Computed values

- Sn$_{2}$Pd$_{4}$ScMg (R-3m), (11-20)-oriented surface, 4.6 Å slab: DFT-HSE06 workfunction 3.91 eV
- CaBa$_{3}$ (P4/mmm), (110)-oriented surface, 13.5 Å slab: DFT-PBEsol workfunction 2.49 eV
- PdVNb$_{6}$ (I4/mmm), (100)-oriented surface, 6.9 Å slab: optB88-vdW workfunction 4.63 eV
- ScZrN2 (R-3m), (11-20) surface, 9.6 Å film: DFT-HSE06 workfunction 2.21 eV
- Pd$_{5}$ZrSc$_{4}$ (P4/mmm), (101)-oriented surface, 9.5 Å slab: DFT-r2SCAN workfunction 3.65 eV
- AuCu3-type Pd$_{3}$Y, (111)-oriented surface, 7.0 Å slab: DFT-r2SCAN (remark: doubtful) workfunction 4.07 eV
- Zr$_{2}$Mg$_{3}$ (R-3m), (0001)-oriented surface, 12.9 Å slab: r²SCAN+SOC workfunction 3.94 eV
- AgMgSr (Pnma), (100)-oriented surface, 7.7 Å slab: DFT-PBEsol workfunction 3.39 eV
- VMo (P4/nmm), (101) surface, 10.9 Å film: DFT-HSE06 workfunction 4.18 eV
- V2IrC (R3m), (11-20) surface, 4.2 Å film: DFT-PBEsol workfunction 4.51 eV
- AlIrTcTa (F-43m), (110)-oriented surface, 13.1 Å slab: DFT-HSE06 workfunction 4.64 eV
- Pt3Cu (P4/mmm), (110) surface, 9.7 Å film: r²SCAN+SOC workfunction 5.48 eV
- gadolinium tritelluride (GdTe$_{3}$) (Cmcm), sheet, 1-layer: rVV10+SOC workfunction 5.04 eV
- SnWS$_{2}$Se$_{2}$, Te incorporated on the Se sublattice (2-fold site) in a sheet, 12.5% Te doping: DFT-r2SCAN (remark: doubtful) workfunction 5.83 eV
- SnPdRh$_{2}$ (I4/mmm), (100)-oriented surface, 8.1 Å slab: mBEEF workfunction 4.78 eV
- Y$_{2}$CaTe$_{3}$, (010) film, approximately 9 Å thick, with Sr on the outermost Ca sites: DFT-PBEsol workfunction 2.72 eV
- UCoGe (Pnma), (010) surface, 4.3 Å film: rVV10 workfunction 4.39 eV
- In$_{2}$CaBa$_{2}$Sb$_{4}$ (C2/m), (010)-oriented surface, 7.7 Å slab: DFT-PBEsol workfunction 3.57 eV
- V2W (P-3m1), (10-10) surface, 11.0 Å film: DFT-r2SCAN workfunction 3.92 eV
- Sn$_{3}$ScMg$_{2}$ (Cmmm), (100)-oriented surface, 4.5 Å slab: DFT (LDA) workfunction 3.99 eV
- Mn$_{3}$Zr$_{3}$Ge$_{2}$Si, (10-10) film, slab thickness of about 11 Å, indexed in the ordered cell, Ge atoms nearest the surface replaced with Sn: DFT-r2SCAN workfunction 3.91 eV
- anticotunnite magnesium silicide, (001)-oriented surface, 8.0 Å slab: r²SCAN+D4 workfunction 3.45 eV
- NiMgP (P4/nmm), (100)-oriented surface, 7.5 Å slab: DFT-HSE06 workfunction 4.32 eV
- AlHf$_{2}$N MAX phase (P6$_{3}$/mmc), (10-10)-oriented surface, 13.7 Å slab: r²SCAN+SOC workfunction 3.91 eV